Simulation summary

formula & space group & system & method & remark & result \\
\hline
dissociation step *CCHCHCCHCC → *CCHCHC + *CHCC on the (110) facet of Mo & - & - & r2SCAN+rVV10//rev-vdW-DF2 & the same calculation in rev-vdW-DF2 missed its lab check & activation barrier from the adsorbed reactant 1.11 eV \\
gaseous FeCp(NH2) & - & name: amido(cyclopentadienyl)iron & ωB97M-V//ωB97X-D3(BJ) & - & change in the anion's energy on relaxing from the neutral's geometry -0.07 eV \\
non-polar orthorhombic (Pbcn) HfO2 with La on 6.25% of the cation sites and compensating vacancies on 1.56% of the O sites, with the dopants filling adjacent cation planes in turn, normal to the polar phase's c axis & - & unstrained Hf30La2O63 supercell & HSE06 on r2SCAN+rVV10 geometries & not checked against measurements & highest filled level relative to the polar Pca21 phase's (aligned at the anions) -0.24 eV; lowest empty level relative to the polar Pca21 phase's (aligned at the anions) 0.18 eV \\
SiCl2 adsorbed on Si-terminated ZrSi2(021) (axes c < a < b) & - & - & RPBE//rev-vdW-DF2 & the same calculation in rev-vdW-DF2 missed its lab check on binding energies & harmonic free energy of adsorption at 10 Pa (200 °C) -0.38 eV; harmonic free energy of adsorption at 10 Pa (300 °C) -0.12 eV; harmonic free energy of adsorption at 10 Pa (400 °C) 0.13 eV \\
hydroxylated bixbyite In2O3(111) substrate with 3.4 × 10¹⁴ bridging OH groups/cm² & - & N atom (in C9H24HfN3; bonded to 2 C and Hf, and to In of the surface) of the adsorbed product of the step O-H* + Hf(NEtMe)4 → O-Hf(NEtMe)3* + HNEtMe, adsorbed at a surface density of 0.56 × 10¹⁴ per cm² & r2SCAN on r2SCAN+rVV10 geometries & the product may have lower forms & Bader charge of N (ground state) -1.24 e; Bader charge of N (with the core hole, counting its charge) -1.20 e; adsorbate's gain of Bader electrons with the core hole (which overstates the charge transfer) 0.27 \\
BiSbTe3 & P2/m, #10 & lanthanum-for-bismuth substitution (La(Bi)), alloy with ordered site occupancies & r2SCAN+rVV10 & - & Bader charge of the La atom (defect charge 0) 1.70 e \\
5-layer stack of MoS2 in AbA CaC AbA CaC AcA stacking & - & stacking sequence read from the bottom up, capital letters denote anions & HSE06 on r2SCAN+rVV10 geometries & not checked against measurements & conduction band minimum relative to the vacuum above (at K) -4.218 eV; share of the conduction band minimum on layer 1 from the bottom 0.00 %; share of the conduction band minimum on layer 2 from the bottom 50 %; share of the conduction band minimum on layer 3 from the bottom 0.00 %; share of the conduction band minimum on layer 4 from the bottom 50 %; share of the conduction band minimum on layer 5 from the bottom 0.00 % \\
aqueous half-reaction [MoOF4(H2O)] + e⁻ ⇌ [MoOF4(H2O)]⁻ & - & - & ωB97M-V/SMD//B3LYP-D4 with no outer waters and a literature proton hydration energy & this method missed its lab check; the method's mean absolute error on like measurements is 0.49 V & standard reduction potential vs SHE 1.23 V \\
clean Pt(111) surface & - & reaction MoCp2H2 → MoH2(C5H5)* + C5H5* (MoCp2H2 = bis(cyclopentadienyl)dihydridomolybdenum), at a gas pressure of 10 Pa, in a 1.07 nm² simulation cell & transition-state theory on rev-vdW-DF2//r2SCAN+rVV10 & this method missed its lab check on sticking probabilities; a higher saddle may lie on the way; its electronic state is in doubt; the adsorbed molecule has a nearly broken bond; the path was followed in a higher electronic state & log10 of the net rate per site in s⁻¹, ignoring competing reactions (150 °C) 4.2; log10 of the net rate per site in s⁻¹, ignoring competing reactions (250 °C) 4.0; log10 of the net rate per site in s⁻¹, ignoring competing reactions (350 °C) 3.7; log10 of the net rate per site in s⁻¹, ignoring competing reactions (450 °C) 3.3 \\
gas-phase reaction InCl3(py) → InCl3 + pyridine & - & py: pyridine & a collision-limit estimate on ωB97M(2)//PBE0-D3(BJ) & not checked against measurements & log10 of an upper bound on the high-pressure rate constant in s⁻¹ (200 °C) 2.4; log10 of an upper bound on the high-pressure rate constant in s⁻¹ (300 °C) 5.2; log10 of an upper bound on the high-pressure rate constant in s⁻¹ (400 °C) 7.1 \\
single gas-phase pair of neutral Na and Te atoms & - & lowest state identified, spin-unrestricted SCF & scalar-relativistic MP2 & unlike r2SCAN's & net number of unpaired spins (0.3 Å apart) 1 \\
ZrO2:(Y,W) in the polar Pca2₁ phase, on 12.5% and 6.25% of cation sites respectively & - & stress-free, Zr26Y4W2O64 SQS supercell, one configuration & HSE06 & not checked against measurements & lattice constant a 5.308 Å; lattice constant b 5.088 Å; lattice constant c 5.111 Å \\